Calculated properties

[DFT-r2SCAN] La2Hg5Sn3 (#65): incompressibility = 52 GPa